Calculated properties

HfTiSe2Te2, freestanding sheet, +1.5% uniaxial strain along the shortest lattice vector | r²SCAN (remark: doubtful) | work function φ: 4.89 eV
Mn3WP2As2 (Pm), under biaxial strain of +2.4% in the (001) plane | PET-OMat-S (machine-learned potential) | volume per atom: 14.4 Å³/atom